Simulation summary

crystal & space group & method & result \\
\hline
C9H5ClINO & P21/c & r2SCAN+rVV10 & nearest-neighbour bond length d(C–H) 1.08 Å; nearest-neighbour bond length d(C–N) 1.31 Å; nearest-neighbour bond length d(C–O) 1.35 Å; shortest C–C distance 1.37 Å; nearest-neighbour bond length d(C–Cl) 1.70 Å; nearest-neighbour bond length d(C–I) 2.06 Å \\
CuTeSe & P213 & r2SCAN & nearest-neighbour bond length d(Te–Se) 2.55 Å; nearest-neighbour bond length d(Cu–Se) 2.62 Å \\
Ra2AlAmO5 & P21 & r2SCAN & nearest-neighbour bond length d(Al–O) 1.76 Å; nearest-neighbour bond length d(Am–O) 2.21 Å; nearest-neighbour bond length d(Ra–O) 2.71 Å \\
Mg3Pd12Bi & P4/mmm & r2SCAN & nearest-neighbour bond length d(Mg–Pd) 2.76 Å; shortest Pd–Pd distance 2.76 Å; nearest-neighbour bond length d(Pd–Bi) 2.83 Å \\